Calculated properties

Compound, Space group, System, Method, Remark, Result
HfCr3C2N2, "R-3m, no. 166", -, PBEsol, not the ground state; doubtful, spin polarisation near the Fermi level 52.14 %; largest spin moment on one atom 2.100 μB
Ca2BiTaO6, "C2/m, no. 12", -, MACE-MPA-0+D3(BJ) (machine-learned potential), without LO-TO splitting, highest zone-center phonon 737 cm-1
Au4Cu3Hg, "I4/mmm, no. 139", -, MACE-MPA-0 (machine-learned potential), -, formation energy 0.01 eV/atom
Ga5AlN3As3, "P3m1, no. 156", -, r2SCAN, -, formation energy -0.33 eV/atom
HfMn2Zn3, P4/mmm, -, HSE06, -, volume 16.4 Å³/atom
LuCo2Ga2, "I4/mmm, no. 139", -, PET-OMat-S (machine-learned potential), without LO-TO splitting, highest zone-center phonon 293 cm-1
Mn3N, P6322, -, HSE06, -, calculated band gap 0.00 eV
BaMgPH, "P4/nmm, no. 129", -, PBEsol, -, elastic Debye temperature 324.7 K
Cs2CuMnI5Cl, "Fmm2, no. 42", parallel spin configuration, PBEsol, -, calculated band gap 0.46 eV
Sb4S3, R-3m, -, SevenNet-l3i5 (machine-learned potential), doubtful: it includes the strain energy of another functional's geometry, formation energy -0.14 eV/atom
YInSe3, "R3m, no. 160", -, r2SCAN+D3(BJ), -, volume 28.6 Å³/atom
CsKTl2Se4, I4, -, PET-MAD-S 1.6+D3(BJ) (machine-learned potential), -, bulk modulus 22 GPa